Calculated properties

Q: What does RPBE//rev-vdW-DF2 give for the surface reaction CCHCHCCHC_ads → CCHCHC_ads + CHC_ads over Rh(111)?
A: The intrinsic activation energy of the surface step, from the adsorbed reactant is 1.50 eV.

Task: estimate the optB88-vdW//rev-vdW-DF2 result for the surface reaction CH3CHC_ads → CH2CHC_ads + H_ads on Al3Sc(111), Al/Sc termination (remark: the same calculation in rev-vdW-DF2 missed its lab check).
Answer: intrinsic activation energy of the surface step, from the adsorbed reactant 0.74 eV